First-principles data

compound  space group  method  remark  energy of mixing from NaBr and RbBr in the Fm-3m structure [meV/atom]
cubic ordered Rb0.75Na0.25Br  Pm-3m, no. 221  GGA-PBEsol  doubtful: the cell and its end members may not have kept one structure  47.33
tetragonal ordered Rb0.5Na0.5Br  P4/mmm, no. 123  PBE+D4  doubtful: the cell and its end members may not have kept one structure  86.34